Simulation summary

1. MnCr2C [Pnma]: r²SCAN bulk modulus 200 GPa
2. cubic Rb$_6$BaI$_8$ [Fm$\bar{3}$m]: HSE06 computed band gap 4.96 eV
3. rhombohedral HgNiO$_3$ [R$\bar{3}$]: r²SCAN formation energy -0.63 eV per atom
4. monoclinic YZrIrO$_6$ [P2$_1$/c]: r²SCAN magnetisation 0.00 T, lead of parallel spins over the best other order -42 meV per magnetic atom
5. monoclinic Sr$_2$BiAlO$_5$ [P2$_1$]: r²SCAN volume 15.8 Å³ per atom
6. YVCo3 [I-4m2]: r²SCAN density 6.87 g/cm³, energy above competing phases 171 meV/atom, cohesive energy 4.57 eV/atom, states at Fermi level 0.91 per eV per atom
7. tetragonal Co$_2$PdAl$_4$ [I4/mmm]: r²SCAN bulk modulus 141 GPa
8. trigonal ScB$_3$Se$_6$ [P321]: the learned potential PET-MAD, at its own relaxed structure and not DFT's volume in a learned potential, at its own relaxed structure 20.12 Å³ per atom, formation energy in a learned potential, at its own relaxed structures -0.483 eV per atom, energy above rivals in a learned potential, at its own relaxed structures 173 meV per atom